DFT-r2SCAN run on SrScF5 [C2/c] finished: cell volume per atom = 12.2 A^3/atom